Simulation summary

- Co5Ni3 (Cmmm): r2SCAN magnetization M 1.39 μ_B/atom
- Li4Ba2SrCaP4 (C2/m), +1.5% uniaxial strain along [100], other dimensions held: HSE06 mean nearest-neighbor separation 2.757 angstrom, minimum first-shell coordination distance d_min of Li 2.518 angstrom, longest Li–neighbour distance in the first coordination sphere 2.606 angstrom